r2SCAN meta-GGA gives an O substitutional on N (O_{N}) (site 1 of 3) in N8Ti7Zr (Cmmm) (1-in-16 replacement) a lattice constant a of 6.063 Å, a lattice constant b of 8.584 Å, a lattice constant c of 6.065 Å, a mean distance from the doped site to its 6 nearest neighbours of 2.235 Å and a change in volume per atom of 0.307 %.
r2SCAN meta-GGA gives a Mo substitutional on Zn (Mo_{Zn}) in stannite Cu2SiTe4Zn (I-42m) (1-in-4 replacement) a lattice constant a of 6.013 Å, a lattice constant c of 11.83 Å, a mean distance from the doped site to its 4 nearest neighbours of 2.636 Å and a change in volume per atom of 0.566 %.